DFT results

[PBE] (11-20) InGaNAs surface (R3m), 3.7 Å film: surface energy = -0.05 J/m²
[MACE-MPA-0 (machine-learned potential)] (0001) Nb₃Te₄ surface (P6₃/m), 9.1 Å film: surface energy = 0.70 J/m²
[PET-OMat-S (machine-learned potential)] Al5InN6 (C2/m), (010) surface, 4.4 Å film: surface energy = 3.30 J/m²
[SevenNet-l3i5 (machine-learned potential)] TiRuNiAl (P4mm), (110) surface, 4.3 Å film: surface energy = 1.58 J/m²
[PET-MAD-S 1.6+D3(BJ) (machine-learned potential)] potassium hexafluoroarsenate (KAsF₆) (R-3), (11-20) face, 7.4 Å film: surface energy = 0.20 J/m²
[PET-MAD-S 1.6 (machine-learned potential)] (11-20) NaBiSSe surface (R3m), 4.1 Å film: surface energy = 0.29 J/m²
[MACE-MPA-0 (machine-learned potential)] (11-20) PdNiSi₄ surface (R-3m), 5.9 Å film: surface energy = 1.09 J/m²
[PBE] iron (Fe) (Fm-3m), (111) face, 13.8 Å film (remark: doubtful: it includes the strain energy of another functional's geometry): surface energy = 2.73 J/m²; vs lab value: Fe (bcc, Im-3m): mean surface energy = 2.1 J/m²
[PBE] FeSb2 (Pnnm), (010) surface, 16.1 Å film (remark: doubtful: it includes the strain energy of another functional's geometry): surface energy = 1.04 J/m²
[PET-OMAD-S (machine-learned potential)] (100) YSc₂InN₄ surface (I4/mmm), 4.6 Å film: surface energy = 0.96 J/m²
[PET-MAD-S 1.6 (machine-learned potential)] (010) WMoGeSi₃ surface (Amm2), 4.6 Å film: surface energy = 2.04 J/m²
[PBEsol] HfTaN2 (P-6m2), (11-20) surface, 7.5 Å film: surface energy = 2.76 J/m²
[LDA] (11-20) Hf₄C₃N surface (R-3m), 8.2 Å film (remark: doubtful: it includes the strain energy of another functional's geometry): surface energy = 3.83 J/m²
[PBE] (001) ordered Hf₀.₅Zr₀.₅O₂ surface (P2₁), 5.3 Å film: surface energy = 1.94 J/m²
[PBEsol] (11-20) ScGaAlN₃ surface (P3m1), 8.1 Å film: surface energy = 1.66 J/m²
[MACE-MPA-0 (machine-learned potential)] (11-20) MnFeTe₂ surface (P-3m1), 6.2 Å film: surface energy = 0.47 J/m²
[PBEsol] Na2PdC2 (P-3m1), (11-20) surface, 8.9 Å film: surface energy = 0.44 J/m²
[PBE] (11-20) CaAl₂Si₂ surface (P-3m1), 6.2 Å film (remark: doubtful: it includes the strain energy of another functional's geometry): surface energy = 1.01 J/m²
[PBE] (100) RuNiSi₄ surface (C2/m), 12.5 Å film: surface energy = 1.19 J/m²
[r²SCAN] (010) Al₆As₅P surface (Cm), 12.1 Å film: surface energy = 0.86 J/m²
[LDA] (001) rock salt titanium carbide surface (Fm-3m), 8.6 Å film (remark: doubtful: it includes the strain energy of another functional's geometry): surface energy = 2.11 J/m²; vs lab value: TiC (Fm-3m): mean surface energy = 1.19 J/m² (polycrystal)
[PBE] (10-10) TiCrC₂ surface (R-3m), 3.4 Å film (remark: doubtful): surface energy = 2.61 J/m²
[PBE] yttrium orthoaluminate (YAlO₃) (R-3c), (11-20) face, 7.9 Å film (remark: doubtful: it includes the strain energy of another functional's geometry): surface energy = 1.25 J/m²
[LDA] IrNiSi2 (Pmm2), (110) surface, 4.5 Å film (remark: doubtful: it includes the strain energy of another functional's geometry): surface energy = 1.73 J/m²